Simulation summary

formula & theory & remark & minimum adatom–Ru distance in the ground-state adsorption geometry [Å] & elevation above the unadsorbed surface's outermost atom at the energetically lowest site [Å] & Bader charge at the most stable site [e] & Hirshfeld spin moment (absolute value) of the adsorbed atom at its global-minimum adsorption site [μB] \\
\hline
a single W adatom on Ru(0001) with Au in a quarter of its top layer & r2SCAN+rVV10 & the slab's magnetism may be an artefact; the added element's arrangement is assumed & 2.33 & 1.36 & 0.59 & 0.00 \\